Computed values

## (43-74) twin boundary of WC-structured TaN
DFT-r2SCAN results
remark: a lower structure may exist
closest N-N contact distance: 2.70 angstrom
closest N-Ta distance: 1.94 angstrom
closest Ta-Ta contact distance: 2.70 angstrom

## gas-phase reaction SiHF3 → SiF2 + HF
PBE0-D3(BJ) results
absolute value of the TS imaginary frequency: 1312 1/cm
stretched Si-F bond length in the TS geometry (bond breaking): 1.885 angstrom
stretched Si-H bond length in the TS geometry (bond breaking): 1.65 angstrom
d_TS(F-H), forming bond: 1.18 angstrom

## free-standing (112)-oriented anatase TiO2 film (I41/amd, 4 cation layers thick), clean surface
r2SCAN+rVV10 results
remark: not checked against measurements
mean bond length of surface oxygen with 2 cation neighbours: 1.84 angstrom
average Bader charge of surface O_2c: -1.08 e
mean bond length of surface oxygen with 3 cation neighbours: 1.95 angstrom
average Bader charge of surface O_3c: -1.15 e

## gaseous SO3, name: sulfur trioxide
binary-encounter-Bethe (BEB) theory on Hartree-Fock orbitals with an ωB97M-V threshold results
remark: not checked against measurements
total electron-impact ionization cross section Q_ion(200 eV): 5.07 Å²
total electron-impact ionization cross section Q_ion(500 eV): 3.25 Å²
total electron-impact ionization cross section Q_ion(1000 eV): 2.04 Å²